First-principles data

neutral Si atom interacting with a neutral Ru atom in vacuum, lowest electronic state found, spin-unrestricted by scalar-relativistic Hartree-Fock (remark: unlike r2SCAN's) → twice the total spin projection (2S_z) at 0.4 Å 2, twice the total spin projection (2S_z) at 0.45 Å 2, twice the total spin projection (2S_z) at 1 Å 2, twice the total spin projection (2S_z) at 1.3 Å 2, twice the total spin projection (2S_z) at 1.4 Å 2
an adlayer of atomic N on Si-terminated tetragonal WSi2(112), 1.24 nm² cell by RPBE//rev-vdW-DF2 (remark: not checked against measurements; the surface itself rearranges; may be far too high, as forms that rebuild the surface were set aside) → average formation energy per adsorbate at a coverage of 12.1 nm⁻², relative to gas-phase N₂ -0.21 eV, average formation energy per adsorbate at a coverage of 12.9 nm⁻², relative to gas-phase N₂ -0.16 eV
bare anatase TiO2(101), ordered monolayer of the phosphonic acid C12H11O3P (R-PO(OH)2 → RPO3H* + H*, R = biphenyl-4-yl, H* on a surface anion), 5.17 molecules per nm², 2 per cell by r2SCAN+rVV10 on rev-vdW-DF2 geometries (remark: not checked against measurements; not every molecule is bonded to the surface; protons moved, so the layer isn't quite the equation's product) → reaction energy per molecule relative to the uncoated surface and gas-phase molecules (negative = favorable) -2.16 eV
glassy InGaZnO₄, hydroxyl's O at interstitial H (charge +1) by r2SCAN ΔSCF (remark: a learned potential made the glass; some sites aren't minima in HSE06; some sites include a lasting rearrangement of the glass) → 1σ spread of the O 1s core-level binding-energy shift over 61 sites 0.40 eV
aqueous cleavage of the Si-As bond of Si(OH)3-AsH2 (a cluster model of arsenic-doped silicon) by HF2⁻, 3 further explicit waters, etchant at 1 mol/L, associative path by ωB97M-V/SMD//B3LYP-D4 (remark: this method missed its lab check) → electronic energy of the product complex relative to the isolated reactants -139.6 kJ mol⁻¹
amorphous In-Ga-Zn oxide (In:Ga:Zn = 5:1:6), O atom (of a hydroxyl; neighbours Zn at 2.10 Å (which has 4 O), In at 2.25 Å (6 O), In at 2.32 Å (6 O); H at 0.973 Å; 0.97 Å from the defect) at interstitial H (charge +1; as a hydroxyl; nearest metals Zn at 2.3 Å, Zn at 2.5 Å, In at 2.5 Å, In at 2.7 Å and In at 2.9 Å) by LAK ΔSCF on r2SCAN geometries (remark: a learned potential made the glass; without the cell's charged background, about 0.2 eV higher per unit of positive charge) → O 1s core-level shift (CLS) from the mean O binding energy in the pristine film 1.75 eV
alpha-Al2O3 (space group R-3c), Si on Al's site next to interstitial H, charge -1, spin 1/2, about C3 symmetry, nucleus: O with 3 Al at 1.78 to 1.88 Å, 2.6 Å from the atom with the most spin, mean of 3 alike by PBEsol on HSE06 geometries → a_iso(¹⁷O) -49.2 MHz, anisotropic part b of the ¹⁷O hyperfine interaction (A∥ = a_iso + 2b) -7.05 MHz, ¹⁷O nuclear quadrupole coupling e²Qq/h 2.66 MHz, spin density integrated over the atom's Voronoi cell 0.061 electrons
cleavage of the Si–Si bond in the Si cluster model SiH₂(OH)-Si(OH)₃ by HF in water, 3 further explicit waters, etchant at 1 mol/L, associative path by ωB97M-V/SMD//B3LYP-D4 (remark: this method missed its lab check) → maximum Gibbs energy rise from the reactants or any on- or off-path minimum to a later transition state at 25 °C 86.1 kJ mol⁻¹, log10(k_Eyring/s⁻¹) per bond at 25 °C with 1 mol/L etchant -2.3, log10 k_Eyring (second order, per bond, k in L mol⁻¹ s⁻¹, dilute limit, 25 °C) -1.7
amorphous Si3N4 with 4.3 NH2 and 4.3 NH per nm², H2 adsorbed on a full inhibitor layer of benzenethiol (bound by PhSH + NH2* → C6H5S* + NH3; 3.4 per nm²), 1.16 nm² cell by transition-state theory on HSE06-D3(BJ)//r2SCAN+rVV10 (remark: r2SCAN+rVV10 missed its lab check on layers' densities and losses; one patch of a glass that a learned potential made; the slab has a lower form) → base-10 logarithm of the rate constant for desorption of the intact molecule in s⁻¹ at 150 °C 12.8, base-10 logarithm of the rate constant for desorption of the intact molecule in s⁻¹ at 250 °C 12.8, base-10 logarithm of the rate constant for desorption of the intact molecule in s⁻¹ at 350 °C 12.7, base-10 logarithm of the rate constant for desorption of the intact molecule in s⁻¹ at 450 °C 12.7
the coincidence interface of Ir(111) with N-terminated WC-type TaN(0001), matched at 16:13 surface cells, rotated by 13.9°, TaN strained by 2.7% and 2.7% by DFT (PBEsol) (remark: not checked against measurements; an idealized interface) → work of separation on the Ir side of the interface, with the Ir interfacial layer left behind 5.14 J/m2
amorphous SiO₂ with 4.1 OH/nm², reaction [C6H4N3]* + Ru(EtCp)2 → EtCp* + [C6H4N3]Ru(EtCp) (Ru(EtCp)2 = bis(ethylcyclopentadienyl)ruthenium) at a full inhibitor layer of benzotriazole (bound by benzotriazole + OH* → C6H4N3* + H2O; 2.1 per nm²), 1.45 nm² cell, gas at 10 Pa by transition-state theory on r2SCAN+rVV10 (remark: not checked against measurements; a higher saddle may lie on the way; from a constrained structure, not a true saddle; one patch of a glass that a learned potential made; the slab has a lower form; with estimated vibrations) → lg(A/s⁻¹) for the forward reaction of the adsorbed reactant, T = 250 °C 11.1, log10 of the rate constant from the adsorbed state in s⁻¹ at 250 °C -32.2
the gas-phase reaction Hf(CH3)2Cp2 + Si(OH)(OSiH3)3 → Hf(OSi(OSiH3)3)(CH3)Cp2 + CH4, second reactant: a molecular model of a lone silanol; surface modeled: silica by ωB97M-V//ωB97X-D3(BJ) → Eckart tunnelling correction κ for the highest-energy TS at 100 °C 1, Eckart tunnelling correction κ for the highest-energy TS at 200 °C 1, Eckart tunnelling correction κ for the highest-energy TS at 300 °C 1, Eckart tunnelling correction κ for the highest-energy TS at 400 °C 1
the gas-phase dissociative ionization e⁻ + CF → C⁺ + F + 2 e⁻ by PBE0-D3(BJ)//ωB97X-D3(BJ) (remark: not checked against measurements) → thermodynamic threshold energy at 0 K 17.25 eV
polar orthorhombic (Pca21) ZrO₂ with Sc on 6.25% of the cation sites and compensating vacancies on 1.56% of the O sites, (111) film at +3% biaxial strain, one quasi-random Zr30Sc2O63 cell, uniform polarization reversal through the tetragonal structure by DFT-LDA (remark: not checked against measurements; the polar phase is strongly distorted; probably an upper bound; the tetragonal structure is distorted) → polarization reversal barrier 19.3 meV per formula unit
dissociative attachment process e + WF₆ → F + WF₅⁻ in the gas phase by CCSD(T)//ωB97X-D3(BJ) (remark: not checked against measurements; some of this molecule's thresholds have a large triples correction) → thermodynamic threshold energy at 0 K 2.62 eV
S-for-Si substitution at the (112)[11̄0] symmetric tilt grain boundary in MoSi₂ with the C11b structure, substituting for Si 2.8 Å from the boundary plane, one solute atom per 0.82 nm² by r2SCAN meta-GGA (remark: not checked against measurements) → impurity segregation energy with respect to a substitutional lattice site in bulk MoSi₂ (negative if bound) -0.40 eV
neutral Ne atom interacting with a neutral Cu atom in vacuum, lowest electronic state found, head-on collision, by centre-of-mass energy by scalar-relativistic r2SCAN (remark: not checked against measurements) → r_min at 1 eV 1.775 Å, r_min at 3 eV 1.526 Å, r_min at 10 eV 1.282 Å, r_min at 30 eV 1.070 Å, r_min at 100 eV 0.833 Å, r_min at 300 eV 0.609 Å
Cl substituting for Cu at the (211) twin boundary in θ-CuAl2, 2.71 solute atoms per nm² by LAK + Landauer transport (remark: the same calculation in r2SCAN missed its lab check on pure metals' clean boundaries; may include another fault beside the boundary; the solute changed the boundary's structure; may not be converged) → impurity-induced excess boundary resistance (resistance × area) 0.178 fΩ m², RA 1.13 fΩ m², average reflection probability R 51.2 %, Landauer conductance divided by cross-sectional area 0.4548 ×10¹⁵ S/m²
monoclinic (P21/c) Hf0.5Zr0.5O2 with Al on 12.5% of the cation sites, Ce on 6.25% of the cation sites and compensating vacancies on 3.12% of the O sites, stress-free, one quasi-random Hf13Zr13Al4Ce2O62 cell by r2SCAN+rVV10 (remark: not checked against measurements) → relative energy (polar Pca2_1 phase = 0) -39.1 meV per formula unit
interstitial H in amorphous In-Ga-Zn oxide (In:Ga:Zn = 2:2:1), 168-atom sample no. 8, Fermi level at the conduction band minimum, against ½H2 by HSE06 hybrid DFT (remark: a learned potential made the glass; not checked against measurements) → E_f at the most stable site (q = +1) -0.90 eV, minimum formation energy across sites in the -1 charge state, excluding non-hydride configurations at -1 0.67 eV, most-stable-site formation energy (charge -1, OH plus two adjacent trapped electrons) 0.30 eV
CHCHCHCCH on (010)-oriented NiSi with a mixed Ni/Si terminating layer (crystal axes chosen so that b < a < c) by optB88-vdW//rev-vdW-DF2 (remark: the same calculation in rev-vdW-DF2 missed its lab check) → formation energy ΔEf with respect to gaseous CH₄ and H₂ 5.11 eV
strained Si(001)-2x1:Cl (+3.0% in-plane, negative for compression), reaction H2(g) + Cl* → H* + HCl(g) (exchange with a surface group; the two bonds swap partners) at a surface Si atom, 2.51 nm² cell by r2SCAN+rVV10 → H-Si bond length of the newly formed bond in the product 1.49 Å
Ru (0001), bare, reaction AlH3(NMe3) → AlH2(NMe3)* + H* (AlH3(NMe3) = trihydrido(trimethylamine)aluminium), 1.01 nm² cell by r2SCAN+rVV10 (remark: this method missed its lab check on barriers) → ΔE‡ (from the adsorbed state) 0.11 eV, ETS relative to the separated reactants -4.58 eV
the Cu vacancy on fcc Cu(111), ideal cut by DFT (PBEsol) (remark: the same calculation in r2SCAN missed its lab check on pure metals' adatoms) → Em 0.75 eV, activation energy of diffusion, formation plus migration 1.68 eV
a-In–Ga–Zn–O with cation ratio In:Ga:Zn = 2:1:2, O atom (bonded to 2 Ga and 2 Zn; 2.90 Å from the defect) at an O vacancy holding one H (charge +1; as H on metal; the missing O was bonded to 3 In and 1 Ga; nearest metals Ga at 1.8 Å, In at 2.4 Å, In at 2.5 Å, In at 2.5 Å and Ga at 3.6 Å) by r2SCAN meta-GGA (remark: not checked against measurements; a learned potential made the glass; without the cell's charged background, about 0.2 eV higher per unit of positive charge; with the core hole its sign may differ) → initial-state O 1s core-level binding energy shift relative to the O average in the defect-free film 0.45 eV, O 1s binding energy shift in the initial-state approximation, relative to the same atom without the defect 0.01 eV
bare monoclinic ZrO2(-111), etch step SF6(g) → F (on 1 Zr) + F (on 2 Zr) + SF4 (on 1 Zr), where the SF4 is held only through its F, with no bond from its S to the surface (SF6 breaking its S-F bond), 1.33 nm² cell by RPBE//r2SCAN+rVV10 (remark: not checked against measurements; the path was followed in a higher electronic state) → reaction energy relative to the separated reactants 0.71 eV
gas-phase reaction GaCl2(NMe2) → GaCl2 + NMe2 by a collision-limit estimate on PBE0-D3(BJ) (remark: not checked against measurements) → log10 k∞ (s⁻¹), upper bound, 200 °C -12.7, log10 k∞ (s⁻¹), upper bound, 300 °C -7.1, log10 k∞ (s⁻¹), upper bound, 400 °C -3.1
am-HfO₂ with 6.7 F per nm² of surface, ligand transfer F* + SOCl2 → Cl* + SOFCl, which hands Cl to a top Hf atom (originally bonded to 5 F and 1 O), 1.19 nm² cell by r2SCAN+rVV10 (remark: one patch of a glass that a learned potential made; the surface is metastable, as it has a lower form) → length of the newly formed Cl-Hf bond in the product 2.35 Å
gas-phase dissociative ionization e⁻ + InMe(CF3) → InMe⁺ + CF3 + 2 e⁻ by PBE0-D3(BJ)//ωB97X-D3(BJ) (remark: not checked against measurements) → thermodynamic threshold energy at 0 K 8.43 eV
W (space group Im-3m), Fe on W's site at the top of the slip by 1/2[11-1] on (112) by r2SCAN meta-GGA → m_Fe at the fault-plane nearest site 2.58 μ_B, magnetic moment of the iron atom at a site remote from the fault plane 2.73 μ_B
Cl occupying the oxygen site in a-Ga₂O₃, mean over sites by HSE06 hybrid DFT (remark: a learned potential made the glass; not checked against measurements) → trap depth Ec − Et (+/-) 0.06 eV
cubic cobalt disilicide (CoSi₂) (space group #225), germanium atoms randomly occupying silicon lattice sites, 2.9 per 100 lattice sites, or 4% of the Si sites by LDA on PBEsol geometries → DOS at EF 0.32 states/(eV atom)